DFT results

1. trigonal ordered HfS₀.₅Se₁.₅ (P3m1, no. 156), Vac_{S}[0], 24 atoms/cell: HSE (remark: doubtful: the moment doesn't fit the electron count, so bands are partly filled on this k-mesh) calculated occupied-unoccupied gap 0.000 eV, net spin magnetic moment per cell 1.5 Bohr magnetons, maximum local spin moment 0.185 Bohr magnetons